We ran r²SCAN+rVV10 on P replacing Se (next to 1 Ga and 3 Ni) in Ni5GaSe8 (space group #119) (on 1 of 16 sublattice sites) and found that its DOS within ~0.4 eV of EF is 0.589 states/eV per atom.
We ran MS-PBEl on Rh7Sn (space group #225) and found that its DOS within ~0.4 eV of EF is 1.010 states/eV per atom.
We ran AM05 on Au replacing Pt in SrMg2PtSi (space group #107) (on 1 of 5 sublattice sites) and found that its DOS within ~0.4 eV of EF is 0.428 states/eV per atom.
We ran DFT (PBEsol) on Hf substituting for Y in CrB-type YSi (space group Cmcm) (1 in 16) and found that its DOS within ~0.4 eV of EF is 0.528 states/eV per atom.
We ran r2SCAN meta-GGA on a neutral Sc monovacancy (next to 12 Fe, 3 Mg and 1 Sc) in MgSc3Fe8 (space group #160) (36 atoms/cell) and found that its DOS within ~0.4 eV of EF is 0.755 states/eV per atom, its near-EF spin polarization is -53.12 %, its net magnetic moment of the simulation cell (spin only) is 50.22 μ_B and its largest local magnetic moment (spin contribution) is 2.653 μ_B.
We ran r²SCAN+rVV10 on a neutral In vacancy in Mg2Rh3In (space group Cmmm) (54-atom cell) and found that its DOS within ~0.4 eV of EF is 0.568 states/eV per atom.
We ran HSE06 hybrid DFT on Ti3Nb2W2N7 (space group #156) and found that its DOS within ~0.4 eV of EF is 0.265 states/eV per atom.
When Fe replacing Mo in TaMo2 (space group #139) (on 1 of 18 sublattice sites) is calculated with HSE06 hybrid DFT, the DOS within ~0.4 eV of EF is 0.401 states/eV per atom, the near-EF spin polarization is 10.30 %, the net magnetic moment of the simulation cell (spin only) is 1.49 μ_B and the largest local magnetic moment (spin contribution) is 3.066 μ_B.
When Pd7Al3 (space group P-1) is calculated with DFT (PBEsol), the DOS within ~0.4 eV of EF is 0.316 states/eV per atom.
We ran DFT (PBEsol) on a neutral vanadium monovacancy in VCo6Ge (space group #123) (32 atoms/cell) (remark: doubtful) and found that its DOS within ~0.4 eV of EF is 1.317 states/eV per atom, its near-EF spin polarization is -47.32 %, its net magnetic moment of the simulation cell (spin only) is 23.11 μ_B and its largest local magnetic moment (spin contribution) is 1.475 μ_B.
When a neutral Cu monovacancy (site 4 of 7) in Pd2Cu13 (space group #2) (30 atoms/cell) is calculated with optB88-vdW, the DOS within ~0.4 eV of EF is 0.304 states/eV per atom.
When a neutral U monovacancy in U2PtC2 (space group #139) (25 atoms/cell) is calculated with r2SCAN meta-GGA, the DOS within ~0.4 eV of EF is 1.014 states/eV per atom, the near-EF spin polarization is 69.31 %, the net magnetic moment of the simulation cell (spin only) is 12.58 μ_B and the largest local magnetic moment (spin contribution) is 1.362 μ_B.
We ran DFT (PBEsol) on neutral antisite Bi on the As sublattice (5-fold site) in Ba2Ag4BiAs3 (space group #115) (30 atoms/cell) and found that its DOS within ~0.4 eV of EF is 0.279 states/eV per atom.
We ran r2SCAN meta-GGA on a neutral N interstitial defect in TiAgAl2 (space group #119) (36 atoms/cell) and found that its DOS within ~0.4 eV of EF is 0.700 states/eV per atom.
When Ta2Ni2GeSi (space group #26) is calculated with rev-vdW-DF2, the DOS within ~0.4 eV of EF is 0.560 states/eV per atom.
We ran HSE06 hybrid DFT on C replacing O (site 3 of 4) in La4Al3O10 (space group #139) (10% C-doped) and found that its DOS within ~0.4 eV of EF is 0.120 states/eV per atom.
We ran DFT (PBEsol) on Li replacing Si in CsCl-type RuSi (on 1 of 16 sublattice sites) and found that its DOS within ~0.4 eV of EF is 0.238 states/eV per atom.
We ran DFT-LDA on Hf4CuP (space group #124) and found that its DOS within ~0.4 eV of EF is 0.840 states/eV per atom.
We ran optB86b-vdW on La2CuZn4Al3 (space group P-4m2) and found that its DOS within ~0.4 eV of EF is 0.500 states/eV per atom.
We ran MS0 on VIr6Rh (space group P4/mmm) and found that its DOS within ~0.4 eV of EF is 0.878 states/eV per atom.
When neutral antisite Ta on the Rh sublattice in Ta5NbRh2 (space group #115) (32 atoms/cell) is calculated with DFT (PBEsol), the DOS within ~0.4 eV of EF is 0.716 states/eV per atom.
When Y replacing U in USi3 (space group #221) (on 1 of 8 sublattice sites) is calculated with optPBE-vdW, the DOS within ~0.4 eV of EF is 0.870 states/eV per atom.
When Zn substituting for Cu (next to 8 Cu) in β1-Cu3Al (space group Fm-3m) (1 in 24) is calculated with r2SCAN meta-GGA (remark: doubtful: the k-mesh, or the interpolation on it, may be too coarse), the DOS within ~0.4 eV of EF is 0.263 states/eV per atom.
When a neutral In monovacancy in ZrPtIn (space group #216) (24 atoms/cell) is calculated with r²SCAN+SOC, the DOS within ~0.4 eV of EF is 1.042 states/eV per atom.
When a neutral C vacancy in ScMnCo2C (space group P2/m) (30-atom cell) is calculated with HISS, the DOS within ~0.4 eV of EF is 0.139 states/eV per atom, the near-EF spin polarization is 10.93 %, the net magnetic moment of the simulation cell (spin only) is 34.69 μ_B and the largest local magnetic moment (spin contribution) is 3.461 μ_B.
When Pd substituting for Ir (site 3 of 4) in Hf2ZrIr9 (space group P4/mmm) (5.56% Pd) is calculated with DFT (PBEsol), the DOS within ~0.4 eV of EF is 0.711 states/eV per atom.
When Ag substituting for Au in HfZr2PtAu2Al3 (space group Amm2) (12.5% Ag) is calculated with r2SCAN meta-GGA, the DOS within ~0.4 eV of EF is 0.377 states/eV per atom.
When Zn replacing Pt in Y2Pt (space group #62) (on 1 of 8 sublattice sites) is calculated with r2SCAN meta-GGA, the DOS within ~0.4 eV of EF is 0.885 states/eV per atom.
We ran DFT (PBEsol) on a neutral Sb vacancy (site 1 of 3) in Sc6Sb5Se (space group C2/m) (36-atom cell) and found that its DOS within ~0.4 eV of EF is 0.381 states/eV per atom.
When Nb replacing Al in C11b Cr2Al (space group #139) (on 1 of 9 sublattice sites) is calculated with BLYP, the DOS within ~0.4 eV of EF is 0.779 states/eV per atom.
We ran r2SCAN meta-GGA on Mn replacing Cr in CrPtPdNi (space group #22) (on 1 of 8 sublattice sites) (remark: doubtful) and found that its DOS within ~0.4 eV of EF is 0.907 states/eV per atom, its near-EF spin polarization is -1.36 %, its net magnetic moment of the simulation cell (spin only) is 1.058 μ_B and its largest local magnetic moment (spin contribution) is 3.903 μ_B.
We ran HSE06 hybrid DFT on neutral antisite Cu on the Co sublattice in CoAgCu (space group #12) (36 atoms/cell) and found that its DOS within ~0.4 eV of EF is 0.244 states/eV per atom, its near-EF spin polarization is -19.90 %, its net magnetic moment of the simulation cell (spin only) is 21.65 μ_B and its largest local magnetic moment (spin contribution) is 2.083 μ_B.